Simulation summary

When H2 adsorbed on Ru(0001) precovered with 3.9 C2H5 per nm² (1.02 nm² cell) is calculated with rev-vdW-DF2 (remark: this method missed its lab check on clean surfaces; an adsorbed state may be short-lived; it may split as it lands), the ΔE_ads relative to the clean surface (positive = weaker adsorption) is 0.06 eV. We ran RPBE//rev-vdW-DF2 on HCOOH adsorbed on Mo(110) precovered with 1.7 PhEt per nm² (1.75 nm² cell, PhEt: ethylbenzene) (remark: the same calculation in rev-vdW-DF2 missed its lab check on clean surfaces; the search may have missed a lower arrangement of the layer; the clean surface's cell may differ in width) and found that its ΔE_ads relative to the clean surface (positive = weaker adsorption) is 0.25 eV.